Relaxed structures from a DFT study of an O vacancy near the interface of Hf0.5Zr0.5O2/SiO2 on Si(001)

They can include metastable forms and reference structures, such as a clean host or a free molecule. Learned potentials proposed many of the starting structures, and made any amorphous part.

A periodic cell (H8Hf34O259Si244Zr32), relaxed in HSE06:
577
Lattice="10.8885 10.8885 0 -10.8885 10.8885 0 1.0861 -0.355 38.0228" pbc="T T T"
O -2.554 8.108 0.22
O -8.024 13.61 0.163
O 2.864 13.609 0.163
O -2.554 18.995 0.223
Si -1.413 9.263 0.27
Si -6.848 14.734 0.296
Si 4.04 14.734 0.295
Si -1.414 20.15 0.272
Si 1.605 1.723 0.426
Si 2.021 7.053 0.381
Si -6.768 9.39 0.448
Si 4.122 9.387 0.449
Si 1.605 12.611 0.427
Si 2.021 17.943 0.381
Si -3.671 6.968 0.508
Si -3.672 17.856 0.51
Si -1.698 3.572 0.631
Si -3.374 12.682 0.589
Si 7.517 12.682 0.586
Si -1.7 14.46 0.633
Si 0.258 8.148 1.557
Si -8.048 10.943 1.64
Si 2.841 10.942 1.639
Si 0.259 19.036 1.558
Si 3.038 5.458 1.728
Si -2.394 10.902 1.725
Si 8.494 10.902 1.725
Si -5.206 13.669 1.676
Si 5.684 13.668 1.672
Si 3.038 16.347 1.726
Si -2.564 5.384 1.816
Si -5.237 8.189 1.762
Si 5.651 8.188 1.767
Si -2.565 16.272 1.82
Si 0.115 2.759 1.867
Si 0.115 13.647 1.867
Si -1.086 6.794 3.009
Si -9.348 9.533 3.015
Si 1.541 9.532 3.015
Si -6.605 12.267 2.998
Si 4.285 12.267 2.994
Si -1.086 17.682 3.011
Si 1.573 4.156 3.082
Si -6.534 6.797 3.138
Si 4.354 6.795 3.143
Si -3.839 9.569 3.062
Si 7.05 9.57 3.064
Si 1.574 15.045 3.079
Si -1.092 1.29 3.204
Si -3.951 4.106 3.172
Si -1.092 12.178 3.204
Si -3.953 14.995 3.177
Si -7.961 8.19 4.4
Si -2.467 8.165 4.386
Si 2.926 8.19 4.402
Si -5.243 10.915 4.4
Si 5.646 10.917 4.399
Si -7.945 13.63 4.398
Si 2.944 13.63 4.393
Si -2.465 19.055 4.388
Si -2.525 2.708 4.45
Si 0.228 5.489 4.455
Si -10.618 10.837 4.512
Si 0.27 10.836 4.512
Si -2.525 13.595 4.453
Si 0.23 16.377 4.454
Si -5.231 5.467 4.55
Si -5.232 16.355 4.558
Si -1.142 4.093 5.788
Si 4.266 4.08 5.828
Si -3.816 6.836 5.819
Si 1.582 6.845 5.798
Si -6.587 9.542 5.777
Si -1.137 9.497 5.814
Si 4.302 9.546 5.776
Si -9.268 12.261 5.807
Si -3.891 12.25 5.798
Si 1.622 12.262 5.802
Si 6.998 12.254 5.796
Si -1.138 14.981 5.788
Si 4.268 14.971 5.819
Si -3.813 17.726 5.822
Si 1.586 17.733 5.796
Si -1.135 20.387 5.815
Si -2.509 10.885 7.135
Si 8.38 10.891 7.132
Si 0.233 13.621 7.15
Si 0.228 2.732 7.151
Si -2.481 5.451 7.183
Si 2.922 5.475 7.159
Si -5.21 8.192 7.156
Si 0.222 8.16 7.186
Si 5.68 8.198 7.155
Si -7.918 10.906 7.179
Si 2.97 10.912 7.177
Si -5.233 13.614 7.163
Si 5.655 13.622 7.158
Si -2.475 16.34 7.182
Si 2.929 16.363 7.154
Si 0.227 19.048 7.184
Si -1.157 1.368 8.496
Si -3.873 4.087 8.52
Si 1.571 4.119 8.516
Si -6.574 6.811 8.512
Si 4.313 6.815 8.507
Si -9.296 9.529 8.52
Si -3.844 9.546 8.526
Si 1.59 9.534 8.514
Si 7.045 9.556 8.524
Si -1.152 12.254 8.491
Si 4.333 12.275 8.545
Si -3.868 14.973 8.515
Si 1.582 15.007 8.512
Si -1.131 6.809 8.56
Si -6.556 12.262 8.55
Si -1.12 17.698 8.559
Si 0.191 10.876 9.846
Si 11.076 10.873 9.844
Si -2.523 2.716 9.88
Si 2.97 2.787 9.857
Si 0.218 5.447 9.918
Si -5.222 5.451 9.89
Si 5.668 5.45 9.876
Si -7.913 8.181 9.884
Si -2.506 8.178 9.908
Si 2.974 8.19 9.875
Si 8.387 8.183 9.896
Si -5.176 10.904 9.903
Si 5.716 10.928 9.897
Si -2.516 13.601 9.873
Si 2.978 13.683 9.864
Si 0.239 16.336 9.914
Si 1.579 1.382 11.092
Si 1.585 12.274 11.092
Si -1.199 4.092 11.237
Si 1.608 6.831 11.234
Si 7.009 6.82 11.234
Si -6.51 9.519 11.24
Si 4.377 9.545 11.218
Si -1.176 14.976 11.218
Si 4.336 4.11 11.286
Si -3.885 6.818 11.258
Si -1.16 9.547 11.283
Si 9.727 9.546 11.281
Si -3.837 12.252 11.305
Si 7.044 12.267 11.323
Si 4.34 15.004 11.31
Si 1.618 17.712 11.254
Si -7.904 10.974 12.42
Si 2.994 10.989 12.425
Si 0.192 2.658 12.454
Si 0.207 13.551 12.459
Si -2.553 5.466 12.631
Si 2.986 5.524 12.62
Si 0.251 8.19 12.595
Si 5.705 8.188 12.646
Si -2.53 16.354 12.588
Si 0.241 19.07 12.596
Si -5.187 8.163 12.696
Si -2.528 10.862 12.718
Si 8.355 10.86 12.717
Si -5.19 13.624 12.673
Si 5.703 13.645 12.714
Si 3.001 16.416 12.661
Si 1.555 4.048 13.722
Si 1.561 14.937 13.742
Si -9.204 9.612 13.767
Si 1.695 9.625 13.768
Si -1.125 6.828 13.938
Si -6.589 12.204 13.939
Si -1.14 17.712 13.94
Si -1.069 12.221 13.951
Si 4.298 12.219 13.96
Si 9.802 12.223 13.952
Si -3.855 15.015 14.042
Si 4.275 6.932 14.059
Si 7.004 15.042 14.129
Si -6.603 6.905 14.154
Si -3.853 9.496 14.174
Si 7.029 9.486 14.163
Si 2.647 2.522 15.079
Si 0.073 5.189 15.079
Si 2.661 13.436 15.124
Si 0.065 16.082 15.081
Si 0.579 0.196 15.183
Si -2.142 2.982 15.222
Si -7.593 8.788 15.246
Si 3.313 8.791 15.231
Si 5.128 10.413 15.245
Si 0.604 11.102 15.195
Si -2.137 13.865 15.206
Si 5.874 5.776 15.324
Si -5.768 10.412 15.251
Si -5.007 5.803 15.521
Si -2.586 7.88 15.474
Si 8.262 7.851 15.477
O 1.584 1.405 15.617
O -1.018 4.095 15.686
O 1.597 12.315 15.654
O -1.028 14.987 15.682
O -3.762 6.811 15.796
O 7.083 6.772 15.777
H 0.865 5.814 16.159
H 0.846 16.712 16.167
O 3.087 3.323 16.42
O -2.675 13.095 16.543
O 3.115 14.261 16.455
O 0.362 10.266 16.587
H 5.411 10.83 16.648
H -5.492 10.851 16.649
O 8.209 13.106 16.564
O 0.337 21.156 16.587
O 5.138 5.417 16.732
O 2.544 8.679 16.706
O 2.51 19.559 16.712
O -1.893 8.132 16.95
O 5.284 16.493 17.039
O -1.956 18.993 16.963
Si 1.342 9.39 17.555
Si 1.305 20.268 17.557
O -4.342 14.497 17.912
Si 2.633 3.39 17.968
O -0.802 5.94 18.005
Si -2.977 13.639 18.035
Si 2.659 14.328 18.009
O 6.616 14.573 17.982
O -0.819 16.828 18.012
O 1.132 4.027 18.101
Si 5.354 4.67 18.137
Si 7.934 13.643 18.062
O 1.136 14.935 18.124
Si -1.033 7.534 18.197
O 0.405 8.268 18.247
Si -1.082 18.415 18.212
O 0.351 19.161 18.244
Si 5.442 15.616 18.412
O -1.568 3.474 18.535
O -1.602 14.381 18.514
O 3.881 4.194 18.644
O -8.215 12.8 18.589
O 2.702 12.839 18.612
Si -0.321 4.53 18.666
O -8.897 10.272 18.717
O 2.018 10.302 18.706
O 3.897 15.131 18.72
Si -0.338 15.419 18.669
O -3.412 12.444 19.006
O 7.47 12.442 19.013
O 5.943 5.607 19.317
Si -8.817 11.662 19.545
Si 2.091 11.687 19.546
O -1.832 7.776 19.613
O -1.867 18.65 19.64
O 0.562 1.259 19.911
O 0.577 12.167 19.91
O -4.237 10.119 19.985
O 6.635 10.114 19.988
O -0.129 4.783 20.24
O -0.151 15.666 20.246
Si -3.353 11.465 20.276
Si 7.523 11.455 20.279
O 9.115 11.137 20.448
O -1.758 11.164 20.456
Si -4.597 5.16 20.632
Si -4.521 16.121 20.836
O -7.951 11.501 20.89
O 2.945 11.511 20.898
O -3.111 4.612 21.027
Si -0.515 1.025 21.065
Si -0.496 11.939 21.07
O -3.076 15.473 21.113
O -4.626 6.695 21.221
Si -1.7 8 21.213
Si -1.698 18.904 21.237
Hf -4.935 8.818 21.276
Hf 5.982 8.83 21.319
O 6.349 6.702 21.535
O -5.62 15.09 21.469
O 5.262 15.071 21.478
O -0.571 8.982 21.648
O -0.524 19.858 21.608
O 3.231 5.789 21.706
O -3.805 12.111 21.674
O 7.078 12.106 21.678
O 3.241 16.672 21.707
Zr -1.212 4.466 21.795
Zr -1.174 15.384 21.842
O -0.89 2.413 21.884
O -6.778 8.273 21.922
O 4.138 8.26 21.923
O -0.862 13.321 21.906
O -3.083 8.526 21.994
O 7.846 8.601 22.041
O -1.566 6.593 22.056
O -1.574 17.506 22.102
O 2.847 3.176 22.198
Si 3.877 4.401 22.229
O 1.539 7.732 22.173
O 2.832 14.064 22.216
Si 3.875 15.28 22.238
O 1.53 18.593 22.197
Si 3.001 7.218 22.407
O 0.152 11.198 22.36
O 11.014 11.183 22.364
Si 2.998 18.096 22.412
O -5.486 10.283 22.596
O 5.417 10.274 22.619
Hf -7.759 11.959 22.801
Hf 3.124 11.959 22.812
O 0.36 4.786 23.153
Zr 0.678 9.259 23.154
O 0.379 15.697 23.194
Zr 0.676 20.135 23.157
Zr -3.347 6.618 23.26
O -8.32 9.992 23.306
O 2.579 9.993 23.312
Zr -3.32 17.55 23.37
Hf -4.324 11.756 23.558
Hf 6.569 11.757 23.568
O -6.009 12.842 23.597
O 4.876 12.835 23.607
O 1.57 1.845 23.74
O -4.45 5.03 23.845
O 1.576 12.733 23.772
O 3.825 4.625 23.884
O -2.064 4.863 23.903
O 3.823 15.51 23.893
O -4.437 15.929 23.867
Hf -0.47 1.57 23.962
O -5.034 7.603 23.989
Hf -0.466 12.465 23.971
O -2.493 12.892 24.035
O 8.393 12.881 24.032
O -2.05 15.786 23.974
O 3.317 7.231 24.078
O 5.857 7.627 24.103
Zr -6.467 9.218 24.134
O 3.326 18.115 24.081
Hf 1.824 3.852 24.196
Zr 4.423 9.216 24.165
Hf 1.833 14.738 24.225
Zr -0.499 6.038 24.718
O 0.536 7.852 24.697
O 0.564 18.738 24.717
O -2.241 7.409 24.757
O -0.274 10.662 24.78
O 10.614 10.662 24.785
Zr -0.479 16.931 24.787
O -2.182 18.355 24.838
O -4.67 10.163 24.921
O 6.223 10.179 24.943
Hf 5.018 5.942 25.035
Hf 5.025 16.838 25.019
O -7.195 11.24 25.103
O 3.697 11.235 25.12
Zr -3.398 14.524 25.062
Zr 7.491 14.522 25.05
O 0.095 3.08 25.291
O 0.095 13.972 25.309
O 1.35 5.503 25.457
O 1.37 16.388 25.502
O -4.334 12.583 25.558
O 6.56 12.596 25.565
Zr -6.37 13.102 25.76
Zr 4.525 13.103 25.773
O 2.686 3.033 25.926
Hf 2.114 7.329 26.046
O 2.693 13.916 25.951
O -5.323 14.926 25.973
O 5.573 14.934 25.964
O -7.196 8.788 26.055
O 3.675 8.781 26.068
Hf 2.14 18.225 26.057
O -4.225 6.303 26.362
O 6.684 6.283 26.377
O -2.281 9.751 26.541
O -1.132 6.017 26.604
O 3.725 6.056 26.552
O 8.613 9.768 26.586
O 3.748 16.946 26.555
O -1.12 16.896 26.662
Hf -2.605 7.581 26.788
Hf 8.287 7.592 26.843
Hf -0.375 10.449 26.827
Hf 10.523 10.46 26.833
Zr -4.072 10.647 26.791
Zr 6.816 10.65 26.811
O 1.456 0.794 26.913
O -2.917 3.769 26.949
O 1.253 9.134 26.917
O 1.446 11.676 26.917
O 1.258 20.024 26.924
Zr -7.875 10.482 26.955
Zr 3.008 10.481 26.96
O -2.923 14.645 26.963
O -0.957 1.486 27.119
O -0.966 12.362 27.116
Hf 0.916 2.733 27.192
Hf 0.913 13.614 27.211
O -6.198 11.792 27.387
O 4.698 11.789 27.394
O -4.378 8.822 27.615
O 6.515 8.814 27.623
Zr -4.406 15.822 27.946
Zr 6.479 15.827 27.927
O 1.858 6.875 28.088
O -0.937 7.929 28.061
O 1.893 17.783 28.102
O -0.941 18.812 28.106
O -0.512 3.945 28.239
O -3.632 12.034 28.222
O 7.261 12.05 28.226
O -0.519 14.816 28.262
O 2.235 3.772 28.376
Hf -2.032 13.402 28.448
Hf 8.862 13.418 28.446
O 2.226 14.667 28.389
Zr 3.332 5.487 28.546
O -5.99 14.559 28.509
O 4.9 14.555 28.491
Zr 3.34 16.375 28.549
O -2.876 6.189 28.567
O -2.883 17.068 28.607
Hf -0.943 5.888 28.782
Hf -0.949 16.759 28.822
O -5.694 6.413 28.903
O 5.183 6.415 28.901
O -8.127 9.715 28.938
O 2.755 9.708 28.942
O -0.294 10.337 28.921
O 10.606 10.34 28.923
Zr 0.801 8.526 29.037
Zr 0.808 19.41 29.045
Zr -5.296 12.778 29.259
Zr 5.595 12.787 29.259
O 0.9 1.881 29.433
O 0.906 12.76 29.433
Hf -5.119 8.343 29.451
Hf 5.765 8.34 29.457
O -3.606 14.358 29.474
O 7.282 14.372 29.467
O -5.495 10.475 29.697
O 5.391 10.469 29.693
O -7.164 12.398 29.957
O 3.728 12.398 29.957
O 0.148 6.953 30.174
O 0.173 17.827 30.188
Hf 2.346 2.972 30.269
O -1.649 12.763 30.332
O 9.238 12.769 30.326
Hf 2.347 13.858 30.276
O 2.88 5.105 30.433
O 2.902 15.986 30.439
O -3.518 8.222 30.456
O 7.368 8.223 30.458
Hf -7.29 10.368 30.581
Hf 3.598 10.367 30.581
Zr -0.018 11.381 30.649
Zr 10.872 11.386 30.647
O -1.347 4.659 30.817
O -1.348 15.551 30.829
O -6.472 8.487 30.965
O 4.413 8.486 30.97
O 0.885 9.367 30.955
O 0.89 20.254 30.957
O -5.05 13.397 31.325
O 5.837 13.406 31.322
Zr -2.979 14.143 31.48
Zr 7.911 14.149 31.474
O 1.959 0.859 31.675
O 1.054 3.692 31.727
O 1.96 11.749 31.675
O 1.054 14.586 31.726
Si -0.311 4.505 32.034
Si -3.177 8.429 32.017
Si 7.715 8.429 32.018
Si -0.31 15.395 32.045
O 3.503 3.391 32.133
O 3.499 14.272 32.143
O -3.806 4.954 32.175
Hf 0.269 7.872 32.216
O -3.808 15.838 32.177
Hf 0.275 18.76 32.219
O 2.4 7.221 32.333
O -1.716 7.873 32.275
O 2.404 18.109 32.333
O -1.712 18.762 32.27
O -3.419 9.976 32.394
O 7.471 9.976 32.394
O -1.009 11.015 32.367
O 9.879 11.02 32.363
Zr 2.51 5.191 32.545
Zr 2.515 16.08 32.547
Si -6.065 13.497 32.597
Si 4.825 13.496 32.598
O 0.342 5.824 32.682
O -3.077 12.615 32.716
O 7.809 12.617 32.709
O 0.344 16.712 32.696
O -7.67 9.851 32.764
O 3.216 9.851 32.764
O -4.373 7.617 32.851
O 6.521 7.616 32.853
O 4.75 5.976 33.046
Hf -6.822 7.967 33.028
Hf 4.062 7.966 33.031
Si -2.479 11.154 33.014
Si 8.409 11.158 33.01
O -6.634 12.02 32.977
O 4.261 12.016 32.975
O 4.749 16.862 33.044
Si -8.14 11.372 33.066
Si 2.751 11.373 33.067
O -1.1 3.606 33.165
Si -4.495 5.968 33.192
Si 6.394 5.967 33.193
O -1.097 14.491 33.172
O -5.465 14.209 33.935
O 5.427 14.208 33.935
O 0.3 8.716 34.012
O 0.3 19.606 34.015
O 1.931 0.789 34.391
O 1.934 11.679 34.39
O 2.443 5.243 34.5
O 2.449 16.131 34.502
O -3.687 5.861 34.604
O -2.63 10.972 34.635
O 8.26 10.977 34.631
O -3.685 16.747 34.605
Si -0.887 3.448 34.821
Si -0.886 14.334 34.827
O 3.422 7.654 34.894
O 3.427 18.542 34.892
O 0.634 2.887 35.176
O 0.636 13.775 35.181
O -1.616 7.469 35.343
O -2.076 13.399 35.347
O 8.81 13.404 35.343
O -1.614 18.355 35.344
O 3.491 2.538 35.427
O -1.246 4.916 35.382
O 3.493 13.426 35.427
O -1.247 15.801 35.387
Si 1.965 1.949 35.534
Si 2.458 6.494 35.527
Si -0.126 8.149 35.452
Si 1.968 12.837 35.536
Si -5.774 13.689 35.465
Si 5.117 13.689 35.465
Si 2.463 17.383 35.526
Si -0.124 19.037 35.453
Si -2.391 6.068 35.572
O -4.676 12.477 35.606
O 6.214 12.476 35.608
Si -2.39 16.955 35.575
Si -3.066 12.147 35.654
Si 7.824 12.149 35.652
O 0.952 7.006 35.823
O 0.955 17.894 35.82
O -0.076 9.228 36.697
O -5.448 14.688 36.714
O 5.441 14.689 36.714
O -0.076 20.114 36.699
O 1.887 1.256 36.997
O 2.892 5.928 36.987
O 1.889 12.141 36.997
O 2.895 16.818 36.987
O -3.008 6.006 37.072
O -3.009 16.895 37.075
O -2.73 11.698 37.159
O 8.165 11.699 37.155
H -0.137 3.64 37.322
H -5.034 9.612 37.263
H 5.858 9.608 37.265
H -0.139 14.531 37.325
O -6.765 7.907 37.993
O 4.125 7.904 37.993
